CoAl (11-20) (R-3m), 8.0-Å-thick slab / PET-OMat-S (machine-learned potential) / surface energy γ 1.86 J m-2
Mo2S2TeSe (P3m1) / rev-vdW-DF2 / unit-cell edge length a 3.290 Å / length of lattice vector c 25.72 Å